Relaxed structures from a DFT study of interstitial C near the interface of Al2O3 on 4H-SiC(0001)

They can include metastable forms and reference structures, such as a clean host or a free molecule. Learned potentials proposed many of the starting structures, and made any amorphous part.

A periodic cell (Al50C76H4O81Si75), relaxed in r2SCAN:
286
Lattice="11.0974 0 0 -0.4268 11.0892 0 0.2194 0.2714 24.2736" pbc="T T T"
C 8.238 0.804 0.104
C 10.365 3.149 0.223
C 4.342 4.478 0.17
C 6.526 6.693 0.244
C 0.437 8.252 0.244
C 5.616 9.641 0.216
C 0.143 0.17 0.344
C 5.219 1.522 0.294
C 2.332 2.364 0.283
C 7.327 3.74 0.258
C 3.486 7.511 0.298
C 8.684 8.924 0.283
C 2.585 10.404 0.319
C 1.333 5.29 0.373
C 9.484 5.997 0.415
Si 6.526 0.281 0.803
Si 8.656 2.55 0.787
Si 4.793 6.202 0.792
Si 6.907 8.42 0.835
Si 3.533 1.046 0.917
Si 0.517 1.948 0.89
Si 5.627 3.278 0.856
Si 2.697 4.095 0.942
Si 7.753 5.456 0.906
Si 1.742 7.048 0.887
Si 3.955 9.206 0.939
Si 9.035 10.69 0.851
Si 10.746 4.769 1.049
Si 9.923 7.708 1.009
Si 0.928 9.878 0.997
C 6.5 0.319 2.728
C 8.633 2.538 2.731
C 4.772 6.244 2.729
C 6.93 8.457 2.747
C 9.057 10.687 2.749
C 3.499 1.066 2.792
C 0.543 1.852 2.778
C 5.623 3.281 2.761
C 2.646 4.048 2.813
C 7.76 5.486 2.797
C 1.781 7.003 2.791
C 3.919 9.215 2.807
C 0.919 9.944 2.843
C 10.748 4.777 2.888
C 9.898 7.723 2.86
Si 1.791 0.59 3.425
Si 9.905 1.331 3.389
Si 6.922 2.048 3.369
Si 3.931 2.801 3.419
Si 9.028 4.255 3.436
Si 6.045 5.007 3.4
Si 3.077 5.777 3.414
Si 8.18 7.216 3.429
Si 5.213 7.963 3.389
Si 2.218 8.711 3.448
Si 7.342 10.185 3.386
Si 4.371 10.932 3.411
Si 0.946 3.554 3.463
Si 0.087 6.503 3.475
Si 10.309 9.454 3.45
C 1.785 0.579 5.312
C 9.9 1.32 5.294
C 6.908 2.05 5.281
C 3.92 2.796 5.312
C 0.938 3.537 5.34
C 9.033 4.265 5.326
C 6.045 5.014 5.3
C 3.067 5.761 5.314
C 8.181 7.226 5.321
C 5.202 7.967 5.294
C 2.214 8.708 5.332
C 10.314 9.455 5.329
C 7.337 10.184 5.288
C 4.351 10.929 5.303
C 0.083 6.497 5.351
Si 6.484 0.326 5.919
Si 3.494 1.069 5.93
Si 0.506 1.807 5.94
Si 8.605 2.542 5.932
Si 5.634 3.288 5.923
Si 2.646 4.033 5.945
Si 7.752 5.501 5.941
Si 4.774 6.247 5.938
Si 6.903 8.462 5.936
Si 3.927 9.201 5.939
Si 0.93 9.94 5.945
Si 9.036 10.686 5.933
Si 10.744 4.765 5.955
Si 1.789 6.983 5.964
Si 9.888 7.726 5.952
C 6.47 0.32 7.806
C 3.487 1.066 7.812
C 0.502 1.799 7.822
C 8.595 2.541 7.824
C 5.632 3.291 7.814
C 2.639 4.028 7.832
C 10.739 4.76 7.838
C 7.757 5.507 7.826
C 4.769 6.246 7.829
C 1.783 6.974 7.85
C 9.887 7.726 7.828
C 6.894 8.462 7.825
C 3.916 9.199 7.833
C 0.929 9.928 7.827
C 9.031 10.682 7.817
Si 8.164 0.81 8.445
Si 5.198 1.563 8.429
Si 2.212 2.298 8.447
Si 10.308 3.025 8.444
Si 10.746 11.157 8.449
Si 7.331 3.796 8.472
Si 4.35 4.518 8.455
Si 1.349 5.247 8.476
Si 9.46 6.006 8.467
Si 6.479 6.732 8.471
Si 3.49 7.475 8.476
Si 0.496 8.203 8.473
Si 8.6 8.953 8.456
Si 5.62 9.692 8.477
Si 2.632 10.433 8.459
C 8.143 0.797 10.338
C 5.19 1.571 10.299
C 2.211 2.3 10.349
C 10.293 3.008 10.324
C 9.47 6.018 10.343
C 8.591 8.954 10.333
C 10.747 11.139 10.335
C 7.334 3.808 10.399
C 4.343 4.509 10.354
C 1.337 5.226 10.385
C 6.478 6.727 10.355
C 3.475 7.472 10.379
C 0.498 8.19 10.372
C 5.606 9.691 10.391
C 2.625 10.44 10.356
Si 3.494 1.077 10.941
Si 0.494 1.784 10.914
Si 8.584 2.514 10.897
Si 5.625 3.28 10.949
Si 2.634 4.018 10.948
Si 9.019 10.668 10.922
Si 6.428 0.335 10.986
Si 10.696 4.741 10.974
Si 4.778 6.242 10.968
Si 1.768 6.943 10.982
Si 9.872 7.739 10.985
Si 6.888 8.448 11.012
Si 3.897 9.201 10.986
Si 0.929 9.91 10.979
Si 7.791 5.561 11.053
H 0.522 1.747 12.391
H 4.748 6.204 12.461
O 6.231 0.477 12.634
O 3.603 1.156 12.607
O 8.487 2.403 12.557
O 5.589 3.162 12.626
O 2.762 4.009 12.626
O 10.552 4.648 12.559
O 1.839 6.889 12.647
O 9.755 7.9 12.642
O 6.911 8.319 12.609
O 3.783 9.32 12.633
O 0.931 9.733 12.631
O 9.097 10.723 12.559
O 7.973 5.732 12.684
Al 3.97 2.843 13.555
Al 8.081 7.424 13.572
Al 4.273 10.921 13.559
Al 6.915 2.218 13.651
Al 9.351 4.046 13.698
Al 2.063 8.502 13.684
Al 10.128 9.413 13.735
Al 9.571 1.018 13.782
Al 2.55 5.403 13.928
O 10.326 2.588 14.201
O 7.7 3.679 14.528
O 10.435 11.08 14.488
O 7.966 0.968 14.601
O 4.966 1.726 14.61
O 8.67 8.867 14.648
O 3.877 4.31 14.733
O 2.911 7.07 14.726
O 2.752 10.114 14.65
O 0.506 8.808 14.798
Al 1.074 10.941 14.845
O 1.995 1.589 14.885
O 1.236 4.54 14.935
Al 0.733 2.773 15.077
O 9.684 5.186 15.108
O 5.242 10.3 15.081
O 7.551 6.793 15.233
Al 7.762 5.075 15.638
Al 6.674 11.135 15.784
Al 0.105 5.505 15.924
Al 3.916 9.536 16.05
Al 8.097 8.321 16.25
Al 4.689 1.408 16.32
Al 4.367 4.371 16.419
Al 2.839 7.139 16.486
O 6.151 4.365 16.561
O 0.984 6.88 16.57
O 11.053 2.394 16.698
Al 0.372 8.603 16.657
O 0.607 10.588 16.661
O 6.379 1.394 16.796
O 4.537 7.925 16.834
O 2.353 8.859 16.929
O 7.338 9.979 16.942
O 3.622 11.026 17.043
O 9.674 8.41 17.113
O 4.007 2.789 17.219
O 3.183 5.5 17.249
O 8.557 4.78 17.303
Al 0.372 0.919 17.511
Al 6.985 2.975 17.471
O 0.198 4.765 17.579
Al 9.949 3.542 17.657
O 7.182 7.362 17.731
O 8.606 2.32 17.779
Al 2.066 10.503 17.782
O 1.994 1.139 18.189
Al 5.537 7.705 18.283
Al 1.756 5.214 18.37
Al 8.242 6.125 18.399
O 0.481 8.79 18.623
Al 3.257 2.218 18.739
Al 7.027 10.241 18.712
O 10.433 0.379 18.858
Al 9.833 8.542 18.949
O 5.441 9.446 18.965
O 6.305 3.321 19.073
O 2.152 3.611 19.211
O 9.601 6.814 19.27
Al 9.062 1.554 19.37
O 10.265 3.029 19.376
O 2.477 10.063 19.437
O 7.366 0.771 19.504
O 8.195 9.228 19.531
O 4.53 1.182 19.62
O 5.239 6.371 19.567
O 1.773 6.482 19.626
Al 1.815 8.326 19.72
O 7.768 5.289 19.847
Al 4.168 10.412 19.83
Al 0.743 2.902 20.05
Al 6.073 4.794 20.137
Al 5.981 2.068 20.298
O 3.47 8.285 20.538
Al 10.563 11.143 20.623
O 1.267 1.282 20.657
Al 9.232 5.904 20.82
O 10.199 9.311 20.809
O 4.896 3.505 21.047
O 9.553 1.027 21.122
Al 4.471 7.013 21.097
O 10.932 5.864 21.382
Al 8.459 9.033 21.354
Al 1.573 6.268 21.535
O 1.353 8.257 21.622
O 4.445 10.337 21.576
O 0.75 3.423 21.703
O 3.376 5.717 21.695
O 8.37 7.244 21.67
O 7.149 2.244 21.778
O 5.855 7.931 21.81
O 7.271 10.289 21.935
O 9.074 4.464 22.018
O 6.389 5.197 21.982
Al 2.972 9.266 22.118
Al 8.257 0.88 22.335
Al 1.607 1.989 22.281
O 0.003 10.711 22.394
Al 4.124 4.265 22.496
Al 5.737 9.603 22.529
Al 7.523 3.869 22.577
Al 10.783 4.469 22.647
Al 6.94 6.788 22.589
Al -0.064 8.894 22.614
O 2.962 2.815 23.051
O 3.707 8.046 23.13
O 9.268 9.059 23.121
O 1.215 5.504 23.224
O 2.479 10.659 23.165
C 0.697 0.571 23.265
H 5.377 1.778 23.472
H 9.724 6.358 23.596

A periodic cell (Al50C76H4O81Si75), relaxed in r2SCAN:
286
Lattice="11.0974 0 0 -0.4268 11.0892 0 0.2194 0.2714 24.2736" pbc="T T T"
C 8.089 0.797 0.242
C 10.265 3.075 0.24
C 7.266 3.736 0.238
C 4.225 4.41 0.168
C 6.453 6.647 0.234
C 0.399 8.195 0.19
C 5.552 9.624 0.189
C 5.114 1.502 0.308
C 2.15 2.275 0.327
C 3.401 7.478 0.265
C 8.654 8.917 0.267
C 2.537 10.43 0.302
C 11.01 0.079 0.362
C 1.25 5.222 0.401
C 9.418 5.97 0.438
Si 6.415 0.266 0.832
Si 8.534 2.513 0.842
Si 5.555 3.249 0.837
Si 4.702 6.159 0.762
Si 6.849 8.391 0.797
Si 0.38 1.854 0.91
Si 7.687 5.434 0.916
Si 1.671 7.002 0.87
Si 3.889 9.174 0.899
Si 0.819 9.874 0.884
Si 3.449 1.044 0.966
Si 2.591 4.021 0.975
Si 9.878 7.69 0.985
Si 8.87 10.679 0.979
Si 10.659 4.737 1.073
C 4.696 6.203 2.707
C 6.865 8.425 2.725
C 6.406 0.281 2.756
C 3.422 1.038 2.818
C 0.441 1.787 2.787
C 8.555 2.516 2.765
C 5.557 3.251 2.754
C 2.572 3.993 2.832
C 7.692 5.458 2.804
C 1.71 6.953 2.778
C 9.841 7.693 2.846
C 3.847 9.181 2.776
C 0.855 9.911 2.775
C 8.953 10.644 2.836
C 10.673 4.728 2.9
Si 1.713 0.541 3.421
Si 9.815 1.292 3.429
Si 6.841 2.013 3.385
Si 3.87 2.768 3.434
Si 5.977 4.977 3.394
Si 3.007 5.735 3.408
Si 8.119 7.19 3.418
Si 5.143 7.925 3.363
Si 2.143 8.675 3.412
Si 10.25 9.42 3.445
Si 7.246 10.144 3.419
Si 4.291 10.892 3.423
Si 0.87 3.499 3.468
Si 8.952 4.226 3.458
Si 0.021 6.467 3.469
C 1.721 0.541 5.31
C 9.834 1.29 5.319
C 6.845 2.017 5.293
C 3.866 2.762 5.32
C 0.877 3.496 5.342
C 8.972 4.237 5.34
C 5.986 4.983 5.296
C 3.009 5.725 5.307
C 0.024 6.46 5.345
C 8.124 7.199 5.313
C 5.142 7.933 5.277
C 2.153 8.675 5.307
C 10.264 9.423 5.325
C 7.265 10.147 5.31
C 4.285 10.892 5.31
Si 6.419 0.293 5.932
Si 3.434 1.035 5.934
Si 0.448 1.771 5.949
Si 8.543 2.513 5.946
Si 5.578 3.259 5.931
Si 2.589 3.998 5.945
Si 7.693 5.476 5.941
Si 4.718 6.215 5.931
Si 9.834 7.696 5.946
Si 6.842 8.425 5.938
Si 3.865 9.164 5.93
Si 0.877 9.904 5.942
Si 8.976 10.649 5.937
Si 10.688 4.731 5.958
Si 1.733 6.951 5.95
C 6.422 0.291 7.815
C 3.441 1.038 7.815
C 0.459 1.769 7.829
C 8.548 2.514 7.832
C 5.588 3.265 7.817
C 2.595 3.997 7.831
C 10.697 4.731 7.838
C 7.71 5.482 7.824
C 4.725 6.217 7.824
C 1.739 6.944 7.836
C 9.842 7.699 7.822
C 6.847 8.428 7.826
C 3.869 9.167 7.825
C 0.888 9.898 7.824
C 8.984 10.651 7.819
Si 5.154 1.537 8.435
Si 10.264 2.997 8.448
Si 10.703 11.126 8.446
Si 8.121 0.783 8.452
Si 2.171 2.27 8.455
Si 7.288 3.772 8.474
Si 4.307 4.491 8.454
Si 1.31 5.219 8.471
Si 9.417 5.98 8.461
Si 6.435 6.703 8.475
Si 3.445 7.444 8.466
Si 0.455 8.171 8.464
Si 8.556 8.925 8.457
Si 5.575 9.658 8.475
Si 2.591 10.406 8.457
C 8.112 0.777 10.344
C 5.161 1.549 10.302
C 10.261 2.985 10.325
C 4.314 4.484 10.349
C 9.441 5.997 10.332
C 8.56 8.933 10.335
C 10.716 11.113 10.328
C 2.184 2.275 10.363
C 7.305 3.792 10.393
C 1.315 5.202 10.377
C 6.447 6.702 10.364
C 3.443 7.442 10.363
C 0.471 8.161 10.36
C 5.574 9.657 10.384
C 2.598 10.417 10.357
Si 0.462 1.758 10.911
Si 8.548 2.5 10.904
Si 5.603 3.26 10.947
Si 8.989 10.65 10.926
Si 6.399 0.302 10.982
Si 3.475 1.056 10.956
Si 2.611 3.996 10.958
Si 10.676 4.724 10.955
Si 4.745 6.215 10.963
Si 1.741 6.917 10.979
Si 9.847 7.718 10.977
Si 6.862 8.422 11.02
Si 3.866 9.165 10.969
Si 0.899 9.883 10.96
Si 7.77 5.54 11.056
H 0.488 1.713 12.386
O 10.57 4.661 12.539
H 4.702 6.185 12.457
O 6.204 0.395 12.618
O 3.617 1.133 12.625
O 8.453 2.431 12.563
O 5.586 3.167 12.619
O 2.768 4.002 12.637
O 1.842 6.874 12.643
O 9.757 7.894 12.631
O 6.912 8.299 12.619
O 3.752 9.262 12.621
O 0.903 9.701 12.61
O 9.091 10.73 12.56
O 7.99 5.716 12.684
Al 4.284 10.856 13.509
Al 3.967 2.846 13.582
Al 8.117 7.437 13.576
Al 6.912 2.31 13.72
Al 9.355 4.099 13.678
Al 2.07 8.504 13.667
Al 10.196 9.43 13.709
Al 9.592 1.045 13.761
Al 2.598 5.435 13.914
O 10.34 2.626 14.16
O 10.514 11.126 14.425
O 7.986 1.013 14.594
O 5.084 1.835 14.623
O 7.733 3.748 14.568
O 8.731 8.901 14.637
O 2.773 10.171 14.608
O 3.942 4.361 14.734
O 2.954 7.105 14.708
O 2.073 1.711 14.826
O 0.529 8.775 14.781
Al 1.144 11.062 14.827
O 1.285 4.591 14.917
Al 0.747 2.84 15.028
O 9.759 5.234 15.064
O 5.264 10.338 15.066
O 7.619 6.825 15.252
Al 7.883 5.12 15.71
Al 6.712 11.155 15.761
Al 0.166 5.549 15.919
Al 3.942 9.583 16.034
Al 8.179 8.371 16.242
Al 4.757 1.43 16.296
Al 4.465 4.417 16.416
Al 2.914 7.181 16.466
O 11.066 2.42 16.637
O 1.053 6.911 16.606
Al 0.448 8.643 16.619
O 0.676 10.677 16.605
O 6.256 4.392 16.69
O 6.431 1.386 16.837
O 4.605 7.983 16.831
O 2.401 8.899 16.851
O 7.426 10.023 16.906
O 3.636 11.077 17.002
O 9.759 8.456 17.137
O 4.118 2.821 17.199
O 3.289 5.563 17.245
O 8.807 4.997 17.305
Al 0.441 0.996 17.511
Al 6.913 2.945 17.624
O 0.33 4.774 17.561
Al 10.046 3.611 17.667
O 7.31 7.432 17.749
Al 2.092 10.504 17.783
O 8.602 2.528 17.868
O 2.054 1.169 18.216
Al 1.859 5.264 18.347
Al 5.644 7.771 18.26
Al 8.561 6.344 18.384
O 0.615 8.98 18.601
Al 3.364 2.235 18.709
Al 7.13 10.308 18.675
O 10.504 0.351 18.819
O 5.561 9.493 18.922
Al 9.958 8.785 18.971
O 2.351 3.672 19.16
O 10.515 2.91 19.268
O 6.305 3.444 19.281
Al 9.134 1.608 19.352
O 9.838 7.047 19.37
O 2.699 10.07 19.36
O 7.457 0.82 19.451
O 8.272 9.309 19.532
O 4.673 1.245 19.551
O 5.376 6.439 19.556
O 1.712 6.479 19.669
Al 4.332 10.524 19.719
O 8.1 5.451 19.819
Al 1.863 8.412 19.787
Al 6.438 5.062 20.011
Al 0.955 3.022 20.052
Al 6.019 2.139 20.52
O 3.486 8.169 20.529
Al 10.653 11.286 20.608
O 1.499 1.456 20.704
O 10.241 9.51 20.846
Al 9.424 6.218 20.941
O 9.651 1.168 21.037
Al 4.457 6.916 21.111
O 0.685 4.245 21.232
Al 1.523 5.857 21.439
Al 8.534 9.182 21.366
O 4.806 2.994 21.512
O 1.433 8.99 21.483
O 4.541 10.333 21.475
O 3.391 5.537 21.633
O 11.011 6.824 21.736
O 8.322 7.411 21.702
O 7.41 2.308 21.8
O 6.489 5.199 21.835
O 5.776 7.933 21.873
Al 3.085 9.287 22.017
O 7.366 10.389 21.977
O 9.244 4.701 22.061
Al 2.206 1.103 22.299
O 0.181 11.272 22.392
Al 8.616 0.901 22.499
Al 7.647 3.928 22.543
Al 0.008 8.513 22.464
Al 5.828 9.672 22.488
Al 3.972 4.072 22.556
Al 6.918 6.816 22.579
Al 10.831 4.247 22.76
O 2.574 2.657 23.081
O 3.508 7.97 23.098
O 9.391 9.202 23.127
O 2.696 10.848 23.054
C 10.758 0.402 23.293
O 1.217 5.256 23.251
H 5.296 1.759 23.484
H 9.69 6.287 23.624

A periodic cell (Al50C76H4O81Si75, charge -1, net moment 1 μB), relaxed in r2SCAN:
286
Lattice="11.0974 0 0 -0.4268 11.0892 0 0.2194 0.2714 24.2736" pbc="T T T"
C 8.153 0.724 0.125
C 4.29 4.376 0.087
C 2.219 2.095 0.197
C 10.314 2.984 0.225
C 7.307 3.675 0.245
C 6.477 6.633 0.244
C 0.413 8.133 0.241
C 5.156 1.418 0.302
C 3.423 7.449 0.261
C 8.639 8.85 0.31
C 5.564 9.549 0.296
C -0.367 11.037 0.264
C 1.274 5.13 0.361
C 9.45 5.907 0.445
C 2.599 10.243 0.403
Si 4.727 6.124 0.731
Si 6.467 0.192 0.833
Si 0.473 1.712 0.816
Si 8.588 2.443 0.799
Si 5.582 3.185 0.8
Si 2.636 3.877 0.824
Si 1.695 6.925 0.846
Si 3.466 0.874 0.913
Si 7.711 5.39 0.904
Si 6.871 8.342 0.864
Si 8.986 10.609 0.861
Si 9.895 7.628 1.006
Si 3.895 9.098 1.023
Si 0.901 9.793 0.96
Si 10.693 4.652 1.059
C 0.475 1.7 2.742
C 8.585 2.445 2.738
C 5.581 3.19 2.729
C 2.601 3.909 2.739
C 4.721 6.144 2.696
C 6.453 0.227 2.753
C 3.46 0.958 2.8
C 7.715 5.402 2.799
C 1.74 6.884 2.769
C 6.894 8.362 2.773
C 0.883 9.831 2.839
C 9.006 10.595 2.77
C 10.702 4.658 2.888
C 9.863 7.63 2.865
C 3.896 9.095 2.875
Si 1.749 0.473 3.414
Si 9.858 1.228 3.391
Si 6.872 1.959 3.366
Si 3.889 2.691 3.388
Si 0.906 3.415 3.414
Si 8.979 4.16 3.433
Si 5.997 4.914 3.374
Si 3.029 5.65 3.365
Si 8.148 7.128 3.433
Si 5.178 7.853 3.404
Si 2.175 8.602 3.444
Si 10.277 9.364 3.445
Si 7.301 10.093 3.401
Si 4.325 10.831 3.43
Si 0.051 6.4 3.459
C 1.748 0.487 5.314
C 9.859 1.235 5.302
C 6.869 1.967 5.285
C 3.887 2.707 5.296
C 0.904 3.437 5.311
C 8.994 4.18 5.326
C 6.008 4.927 5.288
C 3.032 5.661 5.287
C 0.048 6.404 5.343
C 8.149 7.141 5.328
C 5.173 7.868 5.312
C 2.176 8.612 5.336
C 10.278 9.37 5.334
C 7.298 10.097 5.306
C 4.316 10.84 5.323
Si 6.447 0.243 5.928
Si 3.458 0.985 5.926
Si 0.471 1.718 5.933
Si 8.568 2.458 5.932
Si 5.595 3.204 5.914
Si 2.61 3.939 5.922
Si 10.713 4.672 5.937
Si 7.714 5.418 5.935
Si 4.737 6.153 5.931
Si 1.758 6.888 5.948
Si 9.857 7.642 5.947
Si 6.871 8.374 5.945
Si 3.891 9.11 5.938
Si 0.896 9.851 5.942
Si 9 10.602 5.936
C 6.441 0.247 7.82
C 3.457 0.994 7.816
C 0.472 1.726 7.824
C 8.564 2.468 7.83
C 5.601 3.219 7.812
C 2.608 3.95 7.82
C 10.712 4.684 7.83
C 7.726 5.434 7.825
C 4.74 6.169 7.831
C 1.758 6.896 7.841
C 9.861 7.654 7.829
C 6.868 8.387 7.84
C 3.887 9.124 7.839
C 0.902 9.854 7.832
C 9.001 10.61 7.826
Si 5.169 1.493 8.432
Si 2.183 2.228 8.445
Si 10.278 2.955 8.444
Si 4.317 4.444 8.448
Si 10.718 11.086 8.447
Si 8.137 0.741 8.456
Si 7.301 3.727 8.468
Si 1.324 5.174 8.463
Si 9.433 5.936 8.459
Si 6.452 6.659 8.477
Si 3.462 7.402 8.472
Si 0.472 8.127 8.466
Si 8.576 8.886 8.465
Si 5.591 9.617 8.484
Si 2.605 10.363 8.461
C 5.168 1.515 10.305
C 10.267 2.954 10.331
C 4.315 4.449 10.348
C 9.45 5.965 10.337
C 8.574 8.905 10.349
C 10.725 11.081 10.336
C 8.12 0.745 10.356
C 2.188 2.243 10.356
C 7.31 3.758 10.394
C 1.322 5.172 10.372
C 6.461 6.666 10.375
C 3.455 7.412 10.38
C 0.482 8.125 10.37
C 5.58 9.625 10.402
C 2.603 10.383 10.368
Si 0.469 1.729 10.912
Si 8.552 2.469 10.909
Si 5.603 3.229 10.946
Si 9 10.626 10.943
Si 6.403 0.274 10.994
Si 3.476 1.028 10.953
Si 2.609 3.965 10.951
Si 10.687 4.695 10.959
Si 4.755 6.178 10.967
Si 1.753 6.884 10.983
Si 9.857 7.688 10.991
Si 6.872 8.392 11.024
Si 3.87 9.14 10.995
Si 0.903 9.848 10.967
Si 7.784 5.504 11.063
H 0.493 1.696 12.391
O 10.588 4.658 12.547
H 4.713 6.144 12.461
O 6.195 0.38 12.63
O 3.597 1.12 12.623
O 8.446 2.414 12.57
O 5.572 3.163 12.618
O 2.721 3.991 12.629
O 9.762 7.886 12.649
O 6.922 8.278 12.625
O 0.885 9.66 12.622
O 9.114 10.735 12.58
O 8.025 5.673 12.7
O 1.856 6.851 12.656
O 3.732 9.265 12.654
Al 4.265 10.882 13.527
Al 3.912 2.864 13.582
Al 8.141 7.472 13.598
Al 6.899 2.323 13.719
Al 9.324 4.164 13.673
Al 2.05 8.525 13.698
Al 10.23 9.451 13.726
Al 9.59 1.075 13.774
Al 2.549 5.487 13.901
O 10.314 2.673 14.182
O 10.555 11.167 14.433
O 7.974 1.023 14.609
O 5.036 1.86 14.608
O 7.722 3.76 14.581
O 2.731 10.215 14.645
O 3.893 4.442 14.681
O 8.755 8.943 14.658
O 2.092 1.825 14.81
O 2.885 7.159 14.761
O 0.513 8.728 14.823
O 1.236 4.677 14.943
Al 1.17 11.187 14.889
Al 0.724 2.917 15.041
O 9.701 5.319 15.071
O 5.211 10.407 15.113
O 7.592 6.898 15.25
Al 7.805 5.189 15.686
Al 6.673 11.219 15.803
Al 0.102 5.641 15.923
Al 3.894 9.671 16.098
Al 4.705 1.491 16.288
Al 8.191 8.453 16.278
Al 4.407 4.533 16.354
O 6.182 4.489 16.549
Al 2.906 7.252 16.524
O 11.098 2.471 16.646
O 0.698 10.738 16.642
Al 0.452 8.729 16.652
O 6.371 1.479 16.811
O 1.039 6.95 16.756
O 4.596 8.034 16.822
O 2.394 8.97 16.977
O 7.326 10.055 16.954
O 4.011 2.932 17.069
O 3.558 11.174 17.055
O 9.788 8.643 17.167
O 8.634 4.951 17.329
O 3.22 5.619 17.265
Al 7.002 3.071 17.447
Al 0.292 0.994 17.54
Al 9.955 3.587 17.637
O 0.127 4.864 17.551
O 8.604 2.413 17.714
O 7.334 7.478 17.733
Al 2.043 10.591 17.933
Al 5.656 7.724 18.223
O 1.928 1.282 18.279
Al 1.65 5.439 18.302
Al 8.511 6.35 18.44
Al 3.145 2.547 18.51
O 10.198 0.234 18.586
Al 7.032 10.353 18.737
O 0.662 9.177 18.765
Al 9.901 9.1 18.995
O 5.536 9.406 19.002
O 6.444 3.501 19.052
O 2.079 3.812 19.089
Al 9.088 1.506 19.302
O 10.363 2.861 19.258
O 9.753 7.221 19.363
O 7.316 0.885 19.486
O 5.355 6.45 19.529
O 8.21 9.428 19.623
O 2.704 10.582 19.62
O 1.53 6.513 19.733
O 4.2 1.799 19.773
O 8.03 5.502 19.876
O 3.399 8.189 20.033
Al 4.173 9.751 20.031
Al 0.778 3.042 20.071
Al 6.319 5.001 20.123
Al 1.586 8.333 20.052
Al 5.92 2.368 20.307
Al 2.889 0.941 20.669
O 1.134 1.398 20.695
O 5.084 3.865 20.976
Al 9.381 6.335 20.951
Al 4.344 7.049 20.957
O 10.221 9.686 21
O 9.475 1.142 21.199
O 0.5 4.324 21.176
Al 8.46 9.266 21.438
Al 11.017 0.32 21.468
Al 1.398 5.872 21.497
O 3.275 5.838 21.665
O 11.025 7.043 21.708
O 8.254 7.503 21.674
O 1.54 9.198 21.678
O 4.297 10.308 21.689
O 7.138 2.401 21.776
O 5.664 7.941 21.795
O 6.602 5.334 21.959
O 7.106 10.357 21.982
O 9.23 4.762 22.085
O 2.851 3.121 22.158
O 3.004 0.908 22.427
Al 8.109 0.955 22.368
Al 4.104 4.375 22.359
Al 7.638 4.02 22.567
Al 6.886 6.922 22.585
Al -0.03 8.727 22.584
Al 5.608 9.553 22.639
Al 10.775 4.179 22.764
Al 2.797 9.916 22.808
C 2.486 2.132 22.986
O -0.02 11.066 23.097
O 1.113 5.253 23.224
O 3.577 8.255 23.155
O 9.275 9.148 23.159
H 5.316 1.658 23.479
H 9.727 6.262 23.635
